First-principles data

We ran PBE0-D3(BJ)/SMD//B3LYP-D4 on aqueous-phase Si–N bond breaking by HF in silicon nitride modeled by the SiF3-N(SiH3)2 cluster (explicit solvation by 2 further H2O, 1 mol dm⁻³ etchant, by an associative mechanism) (remark: this method missed its lab check; no saddle was found, so a constrained structure stands in for it) and found that its TS4 Gibbs energy ΔG referenced to the separate reactants at 25 °C (Si–N bond rupture) is -2.0 kJ mol⁻¹.

When one H2 molecule in amorphous Y2O3 (at one cell's lowest site, centred 1.78 Å from the nearest atom of the undisturbed glass, closest contact H to O 1.99 Å, at rest) is calculated with r²SCAN+rVV10 (remark: a learned potential made the glass; bonds of the glass change; for the intact gas, which may also react with the glass; counted from a lower form of the glass), the net AIM charge on the molecule is -0.06 e, the molecular bond length is 0.767 angstrom, the max. atomic displ. (host atoms) is 1.15 angstrom and the energy cost of deforming the glass is 0.05 eV.

When KNbO3 in its perovskite form ((111) film, 0% epitaxial strain, R3m structure, pseudocubic cell with a ≤ b ≤ c) is calculated with LDA (remark: not checked against measurements; functionals give different space groups), the mean Nb polar displacement ⟨ua⟩ is 0.074 angstrom, the avg. Nb polar shift ∥ b is 0.080 angstrom and the polar displacement parallel to c averaged over niobium sites is 0.082 angstrom.

When a complex of interstitial H and an Al dopant on a Si site (H_i–Al_Si) in α-quartz SiO2 (M_tot = 0 μ_B at q = 0, M_tot = 1 μ_B at q = -1) is calculated with DD-r²SCAN (remark: one charge is never the lowest (negative U); such values missed their lab check), the vertical defect-to-conduction-band transition energy, initial charge -1 is 8.01 eV and the vertical emission energy for radiative hole capture at charge state -1 is 2.57 eV.

We ran HSE06 on a complex of a Sn dopant on a Ga site and a Li dopant on a Ga site (Sn_Ga–Li_Ga) in monoclinic Ga2O3 (charge 0, spin 1/2, on the Ga site with 6 O at a mean 2.00 Å and the Ga site with 6 O at a mean 2.00 Å, about C1 symmetry, nucleus: Ga with 4 O at 1.81 to 1.90 Å, 1.9 Å from the atom with the most spin) (remark: the isotropic part lacks core polarization) and found that its smallest-magnitude principal value of the ⁶⁹Ga hyperfine tensor is -81.1 MHz, its intermediate-magnitude principal value of the ⁶⁹Ga hyperfine tensor is -86.2 MHz and its largest-magnitude principal value of the ⁶⁹Ga hyperfine tensor is -89.6 MHz.

We ran PBEsol on r²SCAN geometries on Fe migration by the vacancy mechanism in NbSi2 (P6222) (on Nb's site, paired with a vacancy of Nb) (remark: not checked against measurements) and found that its Eb(solute–vacancy), with Eb > 0 for attraction is 0.31 eV.

When a palladium atom occupying a dysprosium lattice site in C-type dysprosium sesquioxide (on the 8a site with 6 O neighbours at a mean 2.28 Å) is calculated with HSE06, the ZPL of the conduction-band-to-defect transition (initial charge state 0) is 2.88 eV, the E_rel (e⁻ capture at q = 0) is 1.42 eV, the average phonon energy ⟨ħω⟩ for electron trapping at a defect of charge 0 is 62 meV, the lower bound on the Huang–Rhys factor S for electron capture in charge state 0 is 22.9, the classical nonradiative multiphonon (NMP) barrier for electron capture in charge state 0 is 0.37 eV and the peak emission energy Eem for electron capture at charge 0 (if radiative) is 1.45 eV.

We ran G0W0@ωB97X-D3(BJ)//ωB97X-D3(BJ) on gaseous SeMe(NCO) (name: (isocyanato)(methyl)selenium) and found that its binding energy of the occupied level numbered 7 from the HOMO, degenerate sets counted once is 16.0 eV, its binding energy of the occupied level numbered 8 from the HOMO, degenerate sets counted once is 16.5 eV and its binding energy of the occupied level numbered 9 from the HOMO, degenerate sets counted once is 17.5 eV.